* InPdRhTi (I$\bar{4}$m2): r²SCAN bulk modulus K 177 GPa
* CuSb$_6$O$_{16}$S$_2$ (P$\bar{1}$): r2SCAN+rVV10 bulk modulus K 45 GPa
* RuLaAs$_2$ (I4/mmm): r²SCAN bulk modulus K 98 GPa
* LaAuBi2 (I4/mmm): r2SCAN+rVV10 bulk modulus K 67 GPa